Compound	System	Functional	Remark	Result
aqueous complexation of [Ru(H2O)6]³⁺ with the dianion C6H4O2²⁻ yielding [Ru(C6H4O2)(H2O)4]⁺ plus 2 H2O	ligand, in any protonation state: catecholate	LC-ωPBE-D3(BJ)/SMD//B3LYP-D4 with no outer waters	the same calculation in ωB97M-V/SMD missed its lab check; the method's mean absolute error on like measurements is 8.8 log units	log stability constant (log₁₀ K) at 25 °C 46.1
the aqueous equilibrium [Zn(NH3)5]²⁺ + NH3 ⇌ [Zn(NH3)6]²⁺	-	r²SCAN-D4/SMD//B3LYP-D4 with no outer waters	the same calculation in ωB97M-V/SMD missed its lab check; the method's mean absolute error on like measurements is 8.8 log units	log stability constant (log₁₀ K) at 25 °C -1.1
[In(H2O)6]3+ + C4H13N3 = [In(C4H13N3)(H2O)3]3+ + 3 H2O (aqueous)	ligand, in any protonation state: diethylenetriamine	ωB97M-V/SMD//B3LYP-D4 with no outer waters	this method missed its lab check; the method's mean absolute error on like measurements is 8.1 log units	log stability constant (log₁₀ K) at 25 °C 25.8; standard reaction Gibbs energy at 25 °C -147.1 kJ mol⁻¹
reaction [HfCl5(H2O)]⁻ + Cl⁻ ⇌ [HfCl6]²⁻ + H2O in aqueous solution	-	LC-ωPBE-D3(BJ)/SMD//B3LYP-D4 with no outer waters	the same calculation in ωB97M-V/SMD missed its lab check; the method's mean absolute error on like measurements is 8.8 log units	log stability constant (log₁₀ K) at 25 °C 5.2
aqueous complex formation ([Ca(H2O)8]^2+ + H3SiO4^- = [Ca(H3SiO4)(H2O)6]^+ + 2 H2O)	ligand, in any protonation state: silicate	ωB97M-V/SMD//B3LYP-D4 with 12 explicit outer waters	this method missed its lab check; the method's mean absolute error on like measurements is 1.8 log units	log stability constant (log₁₀ K) at 25 °C 2.3; standard reaction Gibbs energy at 25 °C -13.2 kJ mol⁻¹
the aqueous equilibrium [Ir(NH3)4(H2O)2]³⁺ + NH3 ⇌ [Ir(NH3)5(H2O)]³⁺ + H2O	-	ωB97M-V/SMD//B3LYP-D4 with 12 explicit outer waters plus a DLPNO-CCSD(T) correction found without them	the same calculation in ωB97M-V/SMD missed its lab check; the method's mean absolute error on like measurements is 2.3 log units	log stability constant (log₁₀ K) at 25 °C 11.6
the aqueous equilibrium [Pb(H2O)6]²⁺ + HO2⁻ ⇌ [Pb(HO2)(H2O)5]⁺ + H2O	ligand, in any protonation state: peroxide	PBE0-D3(BJ)/SMD//B3LYP-D4 with 12 explicit outer waters	the same calculation in ωB97M-V/SMD missed its lab check; the method's mean absolute error on like measurements is 2.2 log units	log stability constant (log₁₀ K) at 25 °C 3.2
reaction [Cd(H2O)7]²⁺ + C4H4O6²⁻ ⇌ [Cd(C4H4O6)(H2O)5] + 2 H2O in aqueous solution	ligand, in any protonation state: L-tartrate	r²SCAN-D4/SMD//B3LYP-D4 with no outer waters	the same calculation in ωB97M-V/SMD missed its lab check; the method's mean absolute error on like measurements is 8.8 log units	log stability constant (log₁₀ K) at 25 °C 7.2
the aqueous equilibrium [Ni(H2O)6]²⁺ + C9H6NO⁻ ⇌ [Ni(C9H6NO)(H2O)4]⁺ + 2 H2O	ligand, in any protonation state: 8-hydroxyquinolinate	PBE0-D3(BJ)/SMD//B3LYP-D4 with 12 explicit outer waters	the same calculation in ωB97M-V/SMD missed its lab check; the method's mean absolute error on like measurements is 2.2 log units	log stability constant (log₁₀ K) at 25 °C 14.9
aqueous equilibrium [Ca(H2O)8]²⁺ + C2H4O7P2⁴⁻ ⇌ [Ca(C2H4O7P2)(H2O)4]²⁻ + 4 H2O	ligand, in any protonation state: 1-hydroxyethane-1,1-diphosphonate	PBE0-D3(BJ)/SMD//B3LYP-D4 with 12 explicit outer waters	the same calculation in ωB97M-V/SMD missed its lab check; the method's mean absolute error on like measurements is 2.2 log units	log stability constant (log₁₀ K) at 25 °C 13.5
complexation equilibrium Au(H2O)2⁺ + C2H7NO = Au(C2H7NO)(H2O)⁺ + H2O in aqueous medium	ligand, in any protonation state: ethanolamine	ωB97M-V/SMD//B3LYP-D4 with no outer waters	this method missed its lab check; the method's mean absolute error on like measurements is 8.1 log units	log stability constant (log₁₀ K) at 25 °C 13.7; standard reaction Gibbs energy at 25 °C -78.2 kJ mol⁻¹
the aqueous equilibrium [Cu(H2O)4]⁺ + C2H3N3 ⇌ [Cu(C2H3N3)(H2O)2]⁺ + 2 H2O	ligand, in any protonation state: 1,2,3-triazole	PBE0-D3(BJ)/SMD//B3LYP-D4 with no outer waters	the same calculation in ωB97M-V/SMD missed its lab check; the method's mean absolute error on like measurements is 8.8 log units	log stability constant (log₁₀ K) at 25 °C 6.1